Q: What does r2SCAN+rVV10 give for orthorhombic lanthanum rhodium germanide LaRhGe [Pmmn, No. 59]?
A: The V/N is 21.7 Å^3/atom.

Q: What does GGA-PBE give for a (331) slab of MgCu2-type Al₂Ca?
A: The specific surface energy is 0.95 J m-2.

Task: estimate the r2SCAN+rVV10 result for a (110) slab of cubic RhLuPo [F-43m, No. 216].
Answer: specific surface energy 1.16 J m-2

Q: What does r2SCAN+rVV10 give for Ba2TeF2 [P-3m1]?
A: The heat of formation is -3.30 eV/atom.